DFT results

compound & space group & system & functional & remark & E$_{surf}$ [J/m2] \\
\hline
(110)-oriented TiIn surface & Pmma & 10.2 Å thin film & r2SCAN+SOC & - & 1.4 \\
(110)-oriented Zr$_4$NiZn$_3$ surface & P4/mmm & 6.9 Å thin film & SevenNet-0 (machine-learned potential) & - & 1.5 \\
(010)-oriented Mg$_2$CdZnSe$_4$ surface & Cm & 8.3 Å thin film & MACE-MPA-0 (machine-learned potential) & - & 0.3 \\
(001)-oriented Sc$_4$TiO$_4$Se$_4$ surface & C2/m & 16.2 Å thin film & HSEsol & doubtful: it includes the strain energy of another functional's geometry & 1.0 \\